{"compound": "SrCa₂Zn", "space_group": "Immm", "method": "r²SCAN", "nearest-neighbour Ca–Zn distance [Å]": 3.09, "nearest-neighbour Sr–Zn distance [Å]": 3.57}
{"compound": "La3CoGa2", "space_group": "C2/c", "method": "r²SCAN", "nearest-neighbour La–Co distance [Å]": 2.25, "nearest-neighbour Co–Ga distance [Å]": 2.47}
{"compound": "Y8CuGa2", "space_group": "C2/m", "method": "r²SCAN", "nearest-neighbour Y–Cu distance [Å]": 2.95, "nearest-neighbour Y–Ga distance [Å]": 2.98}
{"compound": "K₆OBr₃", "space_group": "R3̄c", "method": "r2SCAN+rVV10", "nearest-neighbour K–O distance [Å]": 2.57, "nearest-neighbour K–Br distance [Å]": 3.33}
{"compound": "LuNpON", "space_group": "Pmma", "method": "r²SCAN", "nearest-neighbour Lu–O distance [Å]": 2.17, "nearest-neighbour Lu–N distance [Å]": 2.22, "nearest-neighbour Np–N distance [Å]": 2.36}
{"compound": "Na3MnH6", "space_group": "Fm-3m", "method": "r²SCAN", "nearest-neighbour Mn–H distance [Å]": 1.64, "nearest-neighbour Na–H distance [Å]": 2.13}
{"compound": "Cs₂RbNp₂O₇", "space_group": "P2₁", "method": "r²SCAN", "nearest-neighbour Np–O distance [Å]": 1.90, "nearest-neighbour Rb–O distance [Å]": 3.04, "nearest-neighbour Cs–O distance [Å]": 3.10}
{"compound": "Ca₄SiN", "space_group": "Cmcm", "method": "r2SCAN+rVV10", "nearest-neighbour Ca–N distance [Å]": 2.28, "nearest-neighbour Ca–Si distance [Å]": 3.22}